Simulation summary

We ran SevenNet-0 (machine-learned potential) on rhombohedral Ba1 O3 Si1 (space group R3̄m) and found that its shear modulus (Hill average) is 69.20 GPa, its Young's modulus (Hill average) is 174.9 GPa, its elastic constant C11 is 210.3 GPa, its elastic constant C12 is 90.33 GPa, its elastic constant C13 is 42.04 GPa and its elastic constant C33 is 352.8 GPa.

When tetragonal Co2 Hf2 In1 Ir2 Si1 (space group P4̄m2) is calculated with PET-OMat-S (machine-learned potential), the shear modulus (Hill average) is 39.82 GPa, the Young's modulus (Hill average) is 110.6 GPa, the elastic constant C11 is 267.8 GPa, the elastic constant C12 is 119.0 GPa, the elastic constant C13 is 129.3 GPa and the elastic constant C33 is 211.2 GPa.

We ran PET-OMat-S+D3(BJ) (machine-learned potential) on rhombohedral As1 Cu1 Se1 Te1 (space group R3̄m) and found that its shear modulus (Hill average) is 19.76 GPa, its Young's modulus (Hill average) is 52.36 GPa, its elastic constant C11 is 89.51 GPa, its elastic constant C12 is 46.64 GPa, its elastic constant C13 is 27.43 GPa and its elastic constant C33 is 74.13 GPa.

We ran PET-OMat-S (machine-learned potential) on monoclinic Hf2 Ni1 Si2 (space group C2/m) and found that its shear modulus (Hill average) is 95.63 GPa, its Young's modulus (Hill average) is 240.7 GPa, its Poisson's ratio (Hill average) is 0.258, its longitudinal speed of sound in a polycrystal is 5.410 km/s, its transverse speed of sound in a polycrystal is 3.088 km/s and its elastic Debye temperature is 408.7 K.

We ran SevenNet-0 (machine-learned potential) on V3Nb3Ge2Si (space group P-62m) and found that its shear modulus (Hill average) is 39.51 GPa, its Young's modulus (Hill average) is 109.8 GPa, its elastic constant C11 is 230.8 GPa, its elastic constant C12 is 138.5 GPa, its elastic constant C13 is 149.0 GPa and its elastic constant C33 is 169.6 GPa.

When monoclinic In1 S1 Sb3 Te5 (space group Cm) is calculated with r2SCAN+rVV10, the shear modulus (Hill average) is 15.81 GPa, the Young's modulus (Hill average) is 39.84 GPa and the Poisson's ratio (Hill average) is 0.260.

We ran GAM on Pb2MgSbBi (space group Cmc21) (remark: doubtful: it relaxed to a cell whose proportions differ from the given one's by over 8%) and found that its shear modulus (Hill average) is 9.58 GPa, its Young's modulus (Hill average) is 24.58 GPa, its Poisson's ratio (Hill average) is 0.283, its longitudinal speed of sound in a polycrystal is 2.017 km/s, its transverse speed of sound in a polycrystal is 1.110 km/s and its elastic Debye temperature is 115.0 K.

We ran PET-OMat-S (machine-learned potential) on tetragonal Fe1 Ni3 Pt4 (space group P4/mmm) and found that its shear modulus (Hill average) is 84.37 GPa, its Young's modulus (Hill average) is 218.9 GPa, its elastic constant C11 is 320.1 GPa, its elastic constant C12 is 91.59 GPa, its elastic constant C13 is 139.9 GPa and its elastic constant C33 is 239.1 GPa.

When hexagonal Co1 Ni6 Pt1 (space group P6̄m2) is calculated with EAM (force field), the shear modulus (Hill average) is 70.55 GPa, the Young's modulus (Hill average) is 188.1 GPa, the elastic constant C11 is 306.4 GPa, the elastic constant C12 is 166.7 GPa, the elastic constant C13 is 113.5 GPa and the elastic constant C33 is 299.8 GPa.

We ran SevenNet-0 (machine-learned potential) on BaLuFe2O5 (space group P4/mmm) and found that its shear modulus (Hill average) is 45.39 GPa, its Young's modulus (Hill average) is 120.3 GPa, its elastic constant C11 is 211.9 GPa, its elastic constant C12 is 143.7 GPa, its elastic constant C13 is 59.24 GPa and its elastic constant C33 is 142.3 GPa.

We ran MACE-MPA-0 (machine-learned potential) on Ir3Cu (space group I4/mmm) and found that its shear modulus (Hill average) is 125.3 GPa, its Young's modulus (Hill average) is 332.0 GPa, its elastic constant C11 is 422.9 GPa, its elastic constant C12 is 262.9 GPa, its elastic constant C13 is 250.9 GPa and its elastic constant C33 is 465.7 GPa.

When triclinic Al1 O2 (space group P1̄) is calculated with r2SCAN+D3(BJ), the shear modulus (Hill average) is 30.54 GPa, the Young's modulus (Hill average) is 77.66 GPa and the Poisson's ratio (Hill average) is 0.272.

We ran MACE-MPA-0 (machine-learned potential) on tetragonal Co2 P2 Zr1 (space group I4/mmm) and found that its shear modulus (Hill average) is 79.00 GPa, its Young's modulus (Hill average) is 209.4 GPa, its elastic constant C11 is 335.1 GPa, its elastic constant C12 is 98.18 GPa, its elastic constant C13 is 150.2 GPa and its elastic constant C33 is 341.2 GPa.

We ran PET-OMat-S (machine-learned potential) on tetragonal Ca1 Ge1 Li2 Se4 (space group I4̄2m) and found that its shear modulus (Hill average) is 14.66 GPa, its Young's modulus (Hill average) is 38.59 GPa, its elastic constant C11 is 61.77 GPa, its elastic constant C12 is 16.07 GPa, its elastic constant C13 is 29.77 GPa and its elastic constant C33 is 40.75 GPa.

When Cs4KCuO2S (space group P4/mmm) is calculated with PBEsol, the shear modulus (Hill average) is 8.17 GPa, the Young's modulus (Hill average) is 21.93 GPa, the elastic constant C11 is 40.18 GPa, the elastic constant C12 is 10.57 GPa and the elastic constant C13 is 13.73 GPa.

When monoclinic Au2 Se5 Sr2 Ti1 (space group C2/m) is calculated with SevenNet-l3i5 (machine-learned potential), the shear modulus (Hill average) is 19.99 GPa, the Young's modulus (Hill average) is 53.33 GPa, the Poisson's ratio (Hill average) is 0.334, the longitudinal speed of sound in a polycrystal is 3.433 km/s, the transverse speed of sound in a polycrystal is 1.714 km/s and the elastic Debye temperature is 196.6 K.

We ran PBEsol on InGa2Al3N6 (space group P3m1) and found that its shear modulus (Hill average) is 97.51 GPa, its Young's modulus (Hill average) is 248.3 GPa, its elastic constant C11 is 323.2 GPa, its elastic constant C12 is 121.3 GPa and its elastic constant C13 is 97.49 GPa.

We ran PET-OMat-S (machine-learned potential) on WRu6Al5 (space group Cmmm) and found that its shear modulus (Hill average) is 108.9 GPa, its Young's modulus (Hill average) is 280.0 GPa, its Poisson's ratio (Hill average) is 0.286, its longitudinal speed of sound in a polycrystal is 6.260 km/s, its transverse speed of sound in a polycrystal is 3.429 km/s and its elastic Debye temperature is 474.3 K.

When monoclinic Cu1 K2 Li1 O4 Pb1 (space group Cm) is calculated with MACE-MPA-0 (machine-learned potential), the shear modulus (Hill average) is 13.23 GPa, the Young's modulus (Hill average) is 36.34 GPa, the Poisson's ratio (Hill average) is 0.373, the longitudinal speed of sound in a polycrystal is 3.600 km/s, the transverse speed of sound in a polycrystal is 1.619 km/s and the elastic Debye temperature is 218.8 K.

We ran r2SCAN on rhombohedral B2 Bi1 K1 O6 (space group R3̄) and found that its shear modulus (Hill average) is 31.12 GPa, its Young's modulus (Hill average) is 78.89 GPa, its elastic constant C11 is 150.2 GPa, its elastic constant C12 is 37.07 GPa and its elastic constant C13 is 34.86 GPa.

We ran PET-OMat-S (machine-learned potential) on cubic Nb1 Ni7 (space group Fm3̄m) and found that its shear modulus (Hill average) is 79.69 GPa, its Young's modulus (Hill average) is 210.4 GPa, its elastic constant C11 is 257.3 GPa, its elastic constant C12 is 164.3 GPa, its elastic constant C44 is 114.3 GPa and its Poisson's ratio (Hill average) is 0.320.

When orthorhombic Ca1 O4 Sr1 Ti1 (space group Cmcm) (with the lattice vectors of SrCaGeO₄) is calculated with rigid-ion Morse (force field), the shear modulus (Hill average) is 71.96 GPa, the Young's modulus (Hill average) is 189.1 GPa, the Poisson's ratio (Hill average) is 0.314, the longitudinal speed of sound in a polycrystal is 7.627 km/s, the transverse speed of sound in a polycrystal is 3.970 km/s and the elastic Debye temperature is 570.7 K.

We ran MACE-MPA-0 (machine-learned potential) on Mg3HfRh8 (space group P3m1) and found that its shear modulus (Hill average) is 40.42 GPa, its Young's modulus (Hill average) is 111.2 GPa, its elastic constant C11 is 223.6 GPa, its elastic constant C12 is 115.1 GPa, its elastic constant C13 is 102.3 GPa and its elastic constant C33 is 255.8 GPa.

When MgCdZnSe3 (space group P63mc) is calculated with MACE-MPA-0 (machine-learned potential), the shear modulus (Hill average) is 17.55 GPa, the Young's modulus (Hill average) is 46.67 GPa, the elastic constant C11 is 69.93 GPa, the elastic constant C12 is 36.77 GPa, the elastic constant C13 is 28.12 GPa and the elastic constant C33 is 85.03 GPa.